Calculated properties

At the PBEsol level, a (001) thin film of TiSi2 (titanium disilicide) (about 11 Å thick, with hafnium in place of the outermost titanium) shows a density of states within about 0.2 eV of the Fermi energy of 0.461 states/eV per atom.
According to PBE, the (11-20) surface of Al4Li5 (P-3m1) (slab thickness = 4.5 Å) has a WF of 3.00 eV.
At the r²SCAN level, the (101) surface of PaBr4 (protactinium(IV) bromide) (I4_1/amd) (slab thickness = 11.8 Å) (remark: doubtful: the cells may differ in a second way, such as a distortion that only some of them made, so their differences needn't come from the stated change) shows an IP of 5.51 eV.
At the PET-MAD-S 1.6 (machine-learned potential) level, the (001) surface of V3Si4As2 (C222) (slab thickness = 19.3 Å) shows an E_surf of 1.96 J/m².